DFT results

GGA-PBEsol run on rhombohedral Hf₂Ti₂C₃N in No. 166, +2% equibiaxial strain in (0001), other strain components zero finished: mean density of states in a window of roughly ±0.2 eV centred on EF = 0.153 states/eV per atom, strain energy per atom = 16.84 meV/atom, mean in-plane normal stress in the tension-positive convention = 12.01 GPa
GW (G0W0 from LDA) run on Mg3P2 in P-3m1, +1% biaxial strain in the (0001) plane finished: computed Eg^dir = 2.315 eV; vs lab value: unstrained Mg3P2 (Ia-3): band gap = 1.6 eV (approximate value)
MACE-MPA-0 (machine-learned potential) run on hexagonal BeVN₂ in No. 194 finished: bulk modulus = 249 GPa
HSEsol run on hexagonal Sc₂GaAlO₆ in No. 187 finished: computed Eg^dir = 5.074 eV
PW91 run on hexagonal AgGeN in No. 186 (remark: doubtful: it includes the strain energy of another functional's geometry) finished: ΔHf = 0.29 eV per atom
r²SCAN run on Sn5S2Se3 in C2/m finished: computed bandgap = 0.00 eV
GGA-PBEsol run on monoclinic ordered Ta₁.₅Nb₀.₅O₅ in No. 6, at a pressure of 10 GPa finished: lattice parameter along the a axis = 3.831 Å, lattice constant b = 3.778 Å, unit-cell parameter c = 12.78 Å, density = 7.142 g cm⁻³, average distance from each atom to its closest neighbor = 1.881 Å, shortest bond length from O to its first coordination sphere = 1.800 Å
PBE+U run on CuV3O7 in R-3 finished: lattice parameter along the a axis = 7.783 Å, unit-cell parameter c = 14.74 Å
GGA-PBEsol run on trigonal NiCuAl in No. 156, +3.6% isotropic strain within the (10-10) plane finished: unit-cell parameter c = 6.176 Å, density = 6.606 g cm⁻³, average distance from each atom to its closest neighbor = 2.493 Å, shortest bond length from Cu to its first coordination sphere = 2.553 Å, maximum first-shell bond length around copper = 2.743 Å, ε⊥ (normal to the (10-10) plane) = -3.359 %
GGA-PBE run on cubic perovskite CsCdF3 in Pm-3m, -2.4% biaxial strain in the (001) plane finished: strain energy per atom = 8.795 meV/atom, mean in-plane normal stress in the tension-positive convention = -2.868 GPa
MACE-MPA-0 (machine-learned potential) run on cubic Pb₃NP in No. 221 (remark: doubtful: the cell is unstable against strain in DFT) finished: speed of sound (longitudinal, polycrystalline) = 2.701 km s⁻¹, polycrystalline transverse sound velocity = 1.246 km s⁻¹, ΘD (elastic) = 144.1 K
SevenNet-0 (machine-learned potential) run on trigonal CaTiO₂Te in No. 156 finished: atomic volume = 16.9 A^3/atom
optB88-vdW run on BaHfS3 in P4mm finished: computed Eg^dir = 1.165 eV
GGA-PBE run on NiCoO2 in R-3m, on the lattice of PtCoO2 finished: magnetic moment = 0.12 μ_B/atom
GFN1-xTB (tight binding) run on monoclinic W₃MoS₄Se₄ in No. 6, uniaxial strain ε = -0.75% along [010] finished: direction-averaged hole mass mh (harmonic mean) = 0.783 m_0, strain energy per atom = 0.576 meV/atom, σ_uniaxial (tensile > 0) = -1.366 GPa
HSE06@PBE run on tetragonal ordered ZnS₀.₅Se₀.₅ in No. 115, ordered P-4m2 structure with 33% unlike-atom pairs finished: computed bandgap = 2.73 eV